Calculated properties

Compound  Symmetry  Case  Theory  Remark  Result
HfZrO4  Pc  C on O's site next to W on Hf's site, polar orthorhombic phase, Hf and Zr in alternate (001) planes, charge -1, spin 1/2, on the O site with 1 Hf and 2 Zr at a mean 2.11 Å, about C1 symmetry, nucleus: Zr with 7 O at 2.04 to 2.24 Å, 3.41 Å from the atom with the most spin  r²SCAN on HSE06 geometries  not checked against measurements  quadrupolar coupling constant of ⁹¹Zr -19.4 MHz
monoclinic ZrO$_{2}$  P2$_{1}$/c  $\mathrm{Ge_{Zr}}$-$\mathrm{F_{O}}$ complex, charge 0, spin 1/2, on the O site with 3 Zr at a mean 2.09 Å, about C1 symmetry, nucleus: Zr with 7 O at 2.06 to 2.28 Å, 3.74 Å from the atom with the most spin  DFT-HSE06  this charge is never the stable one  quadrupolar coupling constant of ⁹¹Zr -21.0 MHz; η$_{EFG}$ 0.21; local spin population from Voronoi analysis 0.004 electrons; spin-up minus spin-down s occupation in the atom's PAW sphere 0.001 electrons; integrated d spin density inside the atomic PAW sphere 0.003 electrons